A neutral Xe interstitial in SrLaCu2As2 [P-3m1] (24-atom cell, from the pure elements) was studied in DFT-r2SCAN, where its E_form equals 7.08 eV.